Simulation summary

* GeSiCSn in P3m1: r²SCAN+rVV10+SOC average DOS within approximately ±0.4 eV of the Fermi level 0.269 states/eV per atom
* Fe2SSe in P-6m2, at 6 GPa: DFT-LDA average DOS within approximately ±0.2 eV of the Fermi level 0.874 states/eV per atom, average v$_{F}$ 2.876 10⁵ m/s